{"formula": "thermal ALD of Ru on Ru(10-15) from Ru(acac)3, then O2", "case": "doses: 10 Pa for 2 s then 100 Pa for 10 s, with 5 s purges, acac: acetylacetonate", "xc": "a mean-field microkinetic model on RPBE//rev-vdW-DF2 (worse than guessing on published processes)", "remark": "this model missed its lab check; every site acts as a step edge in the model; the precursor already loosens a ligand as it lands; the model has no sink for the precursor's carbon, so any that stays limits growth; saturation is unsure, as dense layers rebuild the surface; etching; that may be false, as this functional puts deposition too far uphill; the outcome rests on a by-product's vapour pressure, which is very unsure; etching may be this functional's error", "net Ru loading per cycle at T = 400 °C [atoms/nm²]": -22000}